First-principles data

* Pd<sub>2</sub>MnSc [Fm-3m]: r2SCAN meta-GGA ε′(633 nm) -1.2, optical dielectric constant (imaginary part, 633 nm) 5.1
* Ga<sub>2</sub>Au<sub>2</sub>Mg<sub>2</sub>Ca [R-3m]: r2SCAN meta-GGA elastic modulus c<sub>11</sub> 153 GPa, elastic modulus c<sub>12</sub> 57.1 GPa, elastic modulus c<sub>13</sub> 38.7 GPa, elastic modulus c<sub>33</sub> 66.9 GPa, elastic modulus c<sub>44</sub> 29.9 GPa, elastic modulus c<sub>14</sub> -4.5 GPa
* GaCuCa [Imm2]: r2SCAN meta-GGA interband part of Im ε(ω) at a photon energy of 0.5 eV 29, interband part of Im ε(ω) at a photon energy of 0.75 eV 23, interband part of Im ε(ω) at a photon energy of 1 eV 25, interband part of Im ε(ω) at a photon energy of 1.25 eV 42, interband part of Im ε(ω) at a photon energy of 1.5 eV 28, interband part of Im ε(ω) at a photon energy of 2 eV 17
* NaZnSb (sodium zinc antimonide) [P4/nmm]: r2SCAN meta-GGA resistivity–mean free path product along the worst axis 649 ×10⁻¹⁶ Ω m²
* Zr2(PO4)3 [Pbcn]: r2SCAN meta-GGA theoretical band-gap energy 0.00 eV
* In<sub>5</sub>AgCa [P4/mmm]: r2SCAN meta-GGA L* 90, a* coordinate in CIELAB color space 0.00, b* value 4, metric chroma C*<sub>ab</sub> 4
* Ni<sub>2</sub>MgLa<sub>6</sub> [Immm]: r2SCAN meta-GGA La 5d PDOS at E<sub>F</sub> (states/eV/La atom) 0.82, La 4f PDOS at E<sub>F</sub> (states/eV/La atom) 0.089, Ni 3d PDOS at E<sub>F</sub> (states/eV/Ni atom) 0.25
* NiGaB<sub>2</sub>O<sub>6</sub> [P-1]: r2SCAN+U closest B–O contact distance 1.36 Å, closest Ni–O contact distance 1.91 Å, closest Ga–O contact distance 1.93 Å